Calculated properties

Compound	Symmetry	Case	Theory	Result
Ni$_{6}$BSi$_{2}$	P-62m	+1.6% [0001] uniaxial strain, lateral dimensions fixed	PBEsol	mean nearest-neighbour (NN) spacing 2.222 Å; shortest Ni–neighbor distance in the first coordination shell 2.060 Å; longest Ni–X distance (X = first-shell neighbor) 2.849 Å
In$_{2}$Ga$_{2}$SSe$_{3}$	P3m1	+2% biaxial (0001) strain at constant perpendicular cell length	r2SCAN+D3(BJ)	mean nearest-neighbour (NN) spacing 2.539 Å; shortest Ga–neighbor distance in the first coordination shell 2.437 Å; longest Ga–X distance (X = first-shell neighbor) 2.507 Å
WMoS2Te2	P-6m2	+1.6% biaxial strain in the (10-10) plane, other dimensions held	rev-vdW-DF2	mean nearest-neighbour (NN) spacing 2.585 Å; shortest Mo–neighbor distance in the first coordination shell 2.457 Å; longest Mo–X distance (X = first-shell neighbor) 2.470 Å
Sn2Ge2S3Se3	C2/m	on the lattice of Pb2Ge2S3Se3	rev-vdW-DF2	mean nearest-neighbour (NN) spacing 2.642 Å; ⟨d$_{NN}$⟩ (Sn site, 6-fold coordination) 2.779 Å